With r2SCAN, we obtain for ordered Cs₀.₅K₀.₅Br (space group P3̄m1) (+0.75% biaxial strain in the (0001) plane) an energy difference ΔE with respect to the unstrained lattice of 0.236 meV atom⁻¹ and a mean biaxial stress (tension positive) of 0.160 GPa.
Calculations on WRu3O8 (space group C2/m) (-3% biaxial strain in the (010) plane) with PET-OMAD-S (machine-learned potential) yield an energy difference ΔE with respect to the unstrained lattice of 12.00 meV atom⁻¹ and a mean biaxial stress (tension positive) of -0.458 GPa.
With PBE, we obtain for Zn4S3O (space group P3m1) (-1% biaxial strain in the (0001) plane) (remark: doubtful: it includes the strain energy of another functional's geometry) an energy difference ΔE with respect to the unstrained lattice of 7.291 meV atom⁻¹.
Calculations on LiPbTiH₆ (space group F4̄3m) (+2% biaxial strain in the (001) plane) with PET-OMat-S (machine-learned potential) yield an energy difference ΔE with respect to the unstrained lattice of 2.036 meV atom⁻¹ and a mean biaxial stress (tension positive) of 1.347 GPa.
With PET-MAD-S 1.6 (machine-learned potential), we obtain for NaBaIn₂GaP₄ (space group P4̄2m) (-4.5% uniaxial strain along [001], other dimensions held) an energy difference ΔE with respect to the unstrained lattice of 10.25 meV atom⁻¹ and a uniaxial stress (+ tensile, − compressive) of -2.676 GPa.
Calculations on gallium(III) nitride (+1% biaxial strain in the (0001) plane, other dimensions held) with r2SCAN yield an energy difference ΔE with respect to the unstrained lattice of 3.660 meV atom⁻¹ and a mean biaxial stress (tension positive) of 5.022 GPa.
With SevenNet-0+D3(BJ) (machine-learned potential), we obtain for gamma-InSe (space group R3m) (-3% uniaxial strain along [0001], other dimensions held) an energy difference ΔE with respect to the unstrained lattice of 3.369 meV atom⁻¹ and a uniaxial stress (+ tensile, − compressive) of -1.503 GPa.
Calculations on SnGe₂SiO₈ (space group Immm) (+4.5% uniaxial strain along [001], other dimensions held) with rigid-ion Morse (force field) yield an energy difference ΔE with respect to the unstrained lattice of 22.59 meV atom⁻¹ and a uniaxial stress (+ tensile, − compressive) of 15.21 GPa.
Calculations on mercuric sulfide (space group P6₃mc) (-2% uniaxial strain along [11-20]) with Stillinger-Weber (force field) yield an energy difference ΔE with respect to the unstrained lattice of 2.164 meV atom⁻¹ and a uniaxial stress (+ tensile, − compressive) of -1.369 GPa.
With rev-vdW-DF2, we obtain for a two-dimensional crystal of GeSb₂Se₄ (+1.2% biaxial strain in its plane) an energy difference ΔE with respect to the unstrained lattice of 2.059 meV atom⁻¹ and an average in-plane stress σ_2D (+ tensile, − compressive) of 1.312 N/m.
Calculations on PbSnSTe (space group C2/m) (+1% uniaxial strain along [010], other dimensions held) with LDA yield an energy difference ΔE with respect to the unstrained lattice of 0.815 meV atom⁻¹ and a uniaxial stress (+ tensile, − compressive) of 0.949 GPa.
With PBE+D3(BJ), we obtain for HfTiI8 (space group P2) (-0.5% uniaxial strain along [010]) an energy difference ΔE with respect to the unstrained lattice of 0.080 meV atom⁻¹ and a uniaxial stress (+ tensile, − compressive) of -0.094 GPa.
Calculations on MoGe2 (space group Pnma) (+2.4% uniaxial strain along [100]) with PET-OMAD-S (machine-learned potential) yield an energy difference ΔE with respect to the unstrained lattice of 5.369 meV atom⁻¹ and a uniaxial stress (+ tensile, − compressive) of 4.779 GPa.
Calculations on Sr4Ti3O10 (space group I4/mmm) (+1.6% uniaxial strain along [100]) with PBEsol yield an energy difference ΔE with respect to the unstrained lattice of 2.375 meV atom⁻¹ and a uniaxial stress (+ tensile, − compressive) of 3.917 GPa.
With PBE, we obtain for In₄AlP₃As₂ (space group R3m) (-2.4% biaxial strain in the (0001) plane) an energy difference ΔE with respect to the unstrained lattice of 12.72 meV atom⁻¹ and a mean biaxial stress (tension positive) of -3.301 GPa.
With PBE, we obtain for Zn₃SSeTe (space group Cm) (-0.8% uniaxial strain along [010]) an energy difference ΔE with respect to the unstrained lattice of 0.444 meV atom⁻¹ and a uniaxial stress (+ tensile, − compressive) of -0.604 GPa.
With SevenNet-l3i5 (machine-learned potential), we obtain for Co₄Pd (space group Cmcm) (+3% uniaxial strain along [100]) an energy difference ΔE with respect to the unstrained lattice of 2.303 meV atom⁻¹ and a uniaxial stress (+ tensile, − compressive) of 1.549 GPa.
With PW91, we obtain for Ag4PdNiSn2 (space group P-4m2) (+4.5% shear strain between [001] and [110]) (remark: doubtful: it includes the strain energy of another functional's geometry) an energy difference ΔE with respect to the unstrained lattice of 6.952 meV atom⁻¹.
Calculations on Li4AgF5 (space group C2/m) (+0.75% biaxial strain in the (001) plane) with PET-MAD-S 1.6+D3(BJ) (machine-learned potential) yield an energy difference ΔE with respect to the unstrained lattice of 0.373 meV atom⁻¹ and a mean biaxial stress (tension positive) of 0.808 GPa.
Calculations on titanium mononitride (-2% uniaxial strain along [001]) with MEAM (force field) yield an energy difference ΔE with respect to the unstrained lattice of 7.762 meV atom⁻¹ and a uniaxial stress (+ tensile, − compressive) of -13.44 GPa.
With PBE, we obtain for ordered Ge₀.₇Si₀.₃ (space group R3m) (-1.6% biaxial strain in the (10-10) plane) an energy difference ΔE with respect to the unstrained lattice of 6.046 meV atom⁻¹ and a mean biaxial stress (tension positive) of -2.694 GPa.
Calculations on V₆SiAs (space group Pm3̄) (-1% uniaxial strain along [001]) with PET-OMAD-S (machine-learned potential) yield an energy difference ΔE with respect to the unstrained lattice of 1.048 meV atom⁻¹ and a uniaxial stress (+ tensile, − compressive) of -2.708 GPa.
Calculations on Ti₂Mo₂CN (space group I4̄m2) (+1.2% biaxial strain in the (100) plane) with PET-OMAD-S (machine-learned potential) yield an energy difference ΔE with respect to the unstrained lattice of 3.697 meV atom⁻¹ and a mean biaxial stress (tension positive) of 4.057 GPa.
Calculations on Fe₂Co₂Ni (space group R3m) (-4.5% biaxial strain in the (0001) plane) with SevenNet-0 (machine-learned potential) yield an energy difference ΔE with respect to the unstrained lattice of -46.98 meV atom⁻¹ and a mean biaxial stress (tension positive) of -1.897 GPa.